First-principles data

rev-vdW-DF2 gives an ordered monolayer of the carboxylic acid C8H8O2 (R-COOH → RCOO* + H*, R = benzyl, H* on a surface anion) on adsorbate-free monoclinic ZrO₂(1̄11) surface (remark: this kind of calculation missed its lab check) a coverage Γ with the lowest energy per adsorbed molecule (2.25 or 4.51) of 2.25 molecules/nm².
r²SCAN predicts that the complex formed by lanthanum substituting for zirconium and titanium substituting for hafnium in HZO in Pc (polar orthorhombic phase, Hf and Zr in alternate (001) planes, charge -1, atom: Ti with 7 O at 1.85 to 2.42 Å, part of the defect) has a ground-state Bader charge of Ti of 2.30 e.
r²SCAN+rVV10 predicts that the reaction ZnEt* → Zn* + Et* (further dissociation; following ZnEt2 → ZnEt* + Et*; the grafted Zn is bonded to three Rh of the surface) on bare Rh(111) (0.99 nm² cell) (remark: r2SCAN+rVV10's magnetism here may be an artefact) has a R(Zn-C) in the transition-state geometry, bond broken of 2.70 Å and a lower bound on the imaginary frequency of the transition state of 53 cm⁻¹.
r²SCAN+rVV10 predicts that polar orthorhombic (Pca21) Hf0.5Zr0.5O2 with uncompensated vacancies on 1.56% of the O sites ((001) film at 0% biaxial strain, one quasi-random Hf16Zr16O63 cell, uniform polarization reversal with oxygen crossing the cation planes, through Pbcm) has a mean anion travel with respect to the cation sublattice of 0.692 Å and an average dynamical charge per anion along the switching path of -2.03 e.
r²SCAN predicts that interstitial F near the interface of amorphous HfO2 on amorphous In3GaZn2O8 (0.6 Å into the amorphous HfO2 from interface 2, bonded to 1 Hf at charge +1, bonded to 2 Hf at charge -1) (remark: one site in one model; shallow levels aren't counted; includes a wider rearrangement of the stack) has a q(E_F = E_VBM), a-In₃GaZn₂O₈ of 1 e and a stable charge state at the CBM of amorphous In₃GaZn₂O₈ of -1 e.
harmonic transition-state theory on RPBE//rev-vdW-DF2 predicts that BHOC(CH₃)(CHC(CH₃)(O))(a) → BOC(CH₃)(CHC(CH₃)(O))(a) + H(a) on molybdenum(111) has a log10 k_f(200 °C) in s⁻¹ of 11.9, a log10 k_f(300 °C) in s⁻¹ of 12.2, a log10 k_f(400 °C) in s⁻¹ of 12.3 and a base-10 logarithm of the per-site reverse rate constant in s⁻¹ at 300 °C and unit coverages of 10.4.
HSE gives Ag migration by the interstitial mechanism in rhombohedral LaAlO3 in R-3c (path: the lowest for long-range travel, charge +2) (remark: rough, as the host's stress is far from linear; depends on the cell's size; not checked against measurements) an activation volume for migration (positive when the barrier increases with pressure) of 4.7 Å^3.
HSE predicts that boron substituting for oxygen in zirconium silicate in I4₁/amd (with the pure elements as reservoirs) (remark: an unsure finite-size correction; not checked against measurements) has a formation energy E_f of the defect with charge +5 for a Fermi level at the top of the valence band of -8.39 eV.
LC-ωPBE-D3(BJ)/SMD//B3LYP-D4 gives acid hydrolysis of the In–As bond in the InAs cluster model InCl₂(H₂O)-AsH₂ by aqueous H₃O⁺ (3 further explicit waters, etchant at 1 mol/L, hydrolysis) (remark: this method missed its lab check; the metal has fewer neighbors than in many solids, so may react far more easily than its film; the metal may hold too few waters; ωB97M-V's barriers on metals are below measured ones) a base-10 logarithm of the per-bond Eyring rate in s⁻¹ at 25 °C and an etchant concentration of 1 mol L⁻¹ of 2.9.
PW6B95-D3(BJ)//ωB97X-D3(BJ) predicts that the product complex of the gas-phase protolysis Hf(N(CH3)2)4 + (CH3)3CNH2 → Hf((CH3)3CNH)(N(CH3)2)3 + HN(CH3)2 (singlet) (remark: not checked against measurements) has a H − H(separated reactants) at 298 K of -62.9 kJ/mol.
LAK with a full core hole on r²SCAN geometries predicts that an O atom (of a hydroxyl; neighbours In at 2.02 Å (which has 4 O), In at 2.12 Å (5 O); H at 0.996 Å; 1.0 Å from the defect) at interstitial H (charge +1; as a hydroxyl; nearest metals Zn at 2.4 Å, In at 2.5 Å, In at 2.7 Å, In at 2.7 Å and Zn at 3.6 Å) in amorphous InGaZnO4 of low density (5.24 g/cm³) (1 eV broadening, energy scale calibrated to ZnO's measured peak) (remark: not checked against measurements; a learned potential made the glass) has an O K-edge σ_abs at peak 1 of 2 of 0.59 Mb and a peak absorption cross section at the oxygen K edge (2nd peak out of 2) of 1.37 Mb.
DD-PBE0 on HSE06 geometries predicts that interstitial Ni in alpha-Al2O3 in R-3c (charge +2, spin 1, about S6 symmetry, nucleus: Al with 6 O at 1.83 to 2.03 Å, 3.69 Å from the atom with the most spin, mean of 6 alike) (remark: the isotropic part lacks core polarization) has an a_iso(²⁷Al) of 1.51 MHz and a ²⁷Al anisotropic hyperfine constant b (A∥ = a + 2b) of 0.53 MHz.
GGA-PBEsol predicts that the band of the Ru-C stretch of CH2 bonded to C and Ru (mixed with the skeletal bend at CH bonded to two C, Pt and Ru; one mode per cell) at the reacting site after the step Pt(MeCp)Me3 → C9H15Pt* + H* (Pt(MeCp)Me3 dissociates at a C-H bond of the ring's methyl) on bare Ru(0001) (1.0 nm² cell) (remark: not checked against measurements; the product may have lower forms) has an IR intensity per cell with the field normal to the surface of 19 km/mol.
PBEsol on r²SCAN geometries predicts that vacancy-assisted vanadium migration in Ni-Al compound Ni₂Al₃ in P3̄m1 (on Ni's site, paired with a vacancy of Ni) (remark: not checked against measurements) has an impurity–vacancy binding energy (positive if attractive) of 0.86 eV.
PBEsol on r²SCAN geometries gives Pt migration by the vacancy mechanism in IrAl in Pm-3m (on Al's site, paired with a vacancy of Al) (remark: the same calculation in r2SCAN missed its lab check; may not be converged with the cell's size; an upper bound) a diffusion activation energy at constant vacancy concentration of 2.84 eV.
transition-state theory on PBEsol with r²SCAN+rVV10's prefactor gives Al/Pt(100), single adatom at a close-packed step (remark: the same calculation in r2SCAN+rVV10 missed its lab check on barriers) a per-path rate constant for adatom hopping on the terrace at 25 °C of 2.9e-09 s⁻¹, a per-path rate constant for adatom hopping on the terrace at 100 °C of 5.9e-05 s⁻¹, a per-path rate constant for adatom hopping on the terrace at 250 °C of 4.9 s⁻¹ and a per-path rate constant for adatom hopping on the terrace at 400 °C of 2700 s⁻¹.
r²SCAN on r²SCAN+rVV10 geometries gives intact adsorbed PH3 on pristine copper (100) substrate (coverage 0.99 per nm²) a work function (WF) of the surface with the adsorbed species of 3.93 eV.
rev-vdW-DF2 predicts that the band of the O-H stretch of weakly hydrogen-bonded OH bonded to Si (one mode per cell) at the reacting site after the step O-H* + SiMe3(NC4H8) → O-SiMe2(NC4H8)* + CH4 on α-cristobalite SiO₂(101) with a single-silanol density of 4.9 nm⁻² (1.6 nm² cell) (remark: such values missed their lab check in r2SCAN+rVV10; the product may have lower forms) has a harmonic frequency of 3559 cm⁻¹.
PBEsol + non-self-consistent spin-orbit coupling on rescaled r²SCAN geometries gives OsAl in Pm-3m (remark: not checked against measurements) a ballistic conductance per cross-sectional area of the bulk crystal for [11̄0] transport at 300 K of 1.25 ×10¹⁵ S/m².
r²SCAN molecular dynamics gives one impact of a neutral 25 eV Cl atom on adsorbate-free monoclinic HfO₂(1̄11) (incident along the normal, aimed at a point 0.1 Å from the highest Hf atom, on a line that passes 1.69 Å from O at the top and 0.10 Å from Hf 0.9 Å below the top, slab at 0 K) (remark: not checked against measurements; the total energy wasn't well conserved; one trajectory, not a mean) a kinetic energy retained by the reflected chlorine of 10.21 eV and a fraction of incident energy retained by the reflected Cl of 40.8 %.
PBE0-D3(BJ)//ωB97X-D3(BJ) predicts that the gas-phase protolysis SiI(CH3)3 + HI → SiI2(CH3)2 + CH4 has an enthalpy of reaction at 298 K of -84.3 kJ/mol.
r²SCAN predicts that a Ga atom (bonded to 5 O; 3.68 Å from the defect) at interstitial H (charge +1; as a hydroxyl; nearest metals Zn at 2.3 Å, Zn at 2.5 Å, Ga at 2.6 Å, Zn at 2.8 Å and Ga at 2.9 Å) in amorphous Ga-Zn oxide (Ga:Zn = 1:2) (remark: such values missed their lab check; a learned potential made the glass; includes a lasting rearrangement of the glass) has a nuclear quadrupole coupling constant C_Q of ⁷¹Ga of -25.6 MHz and an EFG asymmetry parameter η of 0.80.
r²SCAN predicts that interstitial H in amorphous In-W oxide (In:W = 5:1) (remark: a learned potential made the glass; not checked against measurements) has a SD over sites of the lowest one-hop proton transfer barrier to another O, charge state +1 of 0.33 eV.
LAK on r²SCAN geometries gives an O atom (bonded to 3 Zn; 2.83 Å from the defect) at interstitial H (charge -1; as a hydroxyl; nearest metals Zn at 2.4 Å, Zn at 2.4 Å, In at 2.6 Å, Zn at 2.7 Å and In at 2.9 Å) in amorphous In-Zn-O with In:Zn = 1:5 (remark: such values missed their lab check; a learned potential made the glass; it may ionize in a larger cell; metals trap two of the electrons, and in HSE06 such forms are almost never as stable as charge +1) an oxygen-17 quadrupolar coupling C_Q of 3.89 MHz.
TASK predicts that V_O + N near the interface of a-SiO₂ on a-InGaZnO₄ (3.1 Å into the amorphous InGaZnO4 from interface 2) (remark: one site in one model; the glass itself may hold the carrier; the passivant doesn't stay bonded at the defect; includes a wider rearrangement of the stack; an unsure charge correction; its depth differs with its charge; the same calculation in HSE06 missed its lab check) has a thermodynamic charge-state transition energy (+5/0) measured from the valence band top of amorphous InGaZnO₄ of 0.91 eV and a thermodynamic charge-state transition energy (+5/-1) measured from the valence band top of amorphous InGaZnO₄ of 0.93 eV.
r²SCAN on HSE06 geometries gives F on C's site next to vanadium (V, which isn't a vacancy) on Si's site in 4H-SiC in P63mc (4H polytype, charge 0, spin 1, on the hexagonal site of Si and the quasi-cubic site of C, about Cs symmetry, nucleus: Si with 4 C at 1.85 to 1.91 Å, 3.09 Å from the atom with the most spin, mean of 2 alike) a local spin population from Voronoi analysis of 0.015 electrons.
HSE06 (partly with r²SCAN force constants) + T-matrix and Boltzmann transport gives tin substituting for arsenic in indium arsenide (charge +1, 2 unpaired electrons, no free-carrier scattering, 1e20 defects/cm³) (remark: the same calculation in r2SCAN missed its lab check on dopants that give free carriers; leaves out scattering by the defect's spin or reorientation; rough, as its electronic state depends on the k-points) a κ_L (300 K, defect mass perturbation only) of 24.8 W/(m K).
RPBE ΔSCF on r²SCAN+rVV10 geometries gives a W atom (in F4W; bonded to 4 F, and to W of the surface) of the adsorbed product of the step WF5* → WF4* + F* (earlier: WF6 dissociates at its bond to F) on pristine tungsten (110) substrate (coverage 0.88 per nm²) (remark: its lab check passed, but had no case like this; the product may have lower forms; less sure for a transition metal in a compound) a BE(W 4f7/2) relative to the Fermi edge with single-line experimental calibration of 32.82 eV and a W 4f7/2 binding energy shift relative to the substrate peak of 1.43 eV.
harmonic transition-state theory on r²SCAN+rVV10//rev-vdW-DF2 gives SiH₃CH₃(ads) → SiH₂CH₃(ads) + H(ads) on CoSi₂(111) (Si termination, Co precoverage 5.4 nm⁻²) (1.12 nm² cell) (remark: the same calculation in rev-vdW-DF2 missed its lab check on clean surfaces' barriers; may include the slab's own magnetism; the saddle has no imaginary mode on a rigid slab) a base-10 logarithm of the per-site reverse rate constant in s⁻¹ at 300 °C and unit coverages of 4.8.
r²SCAN predicts that an O atom (bonded to 2 Ga and 1 Zn; 3.12 Å from the defect) at an O vacancy with one H 2.2 Å away (charge -1; as H on metal; the missing O was bonded to 1 Ga and 3 Zn; the metals nearest to the vacant site are Ga at 1.5 Å, Zn at 1.7 Å, Zn at 1.8 Å, Zn at 2.0 Å and Ga at 3.3 Å) in amorphous Ga-Zn-O with Ga:Zn = 1:1 (remark: such values missed their lab check; a learned potential made the glass; metals trap two of the electrons) has an oxygen-17 quadrupolar coupling C_Q of 6.11 MHz and an EFG asymmetry parameter η of 0.68.
r²SCAN+rVV10//rev-vdW-DF2 predicts that [CH3][N]1[SiH2]2[N]([CH3])[C]12[CH3] adsorbed on Ni/Si-terminated NiSi(010) (axes b < a < c) (remark: the same calculation in rev-vdW-DF2 missed its lab check; a bond is so stretched that an adsorbate may be little more than its pieces; some starts fell apart, so it may be short-lived) has a formation energy ΔE_f with respect to gaseous CH₄, NH₃, SiH₄ and H₂ of 2.34 eV.
ωB97M-V//ωB97X-D3(BJ) predicts that the gas-phase dissociation Sc(NMe2)2(OH)⁺ → Sc(NMe2)2 + OH⁺ (remark: not checked against measurements) has an energy of dissociation at 0 K of 11.42 eV.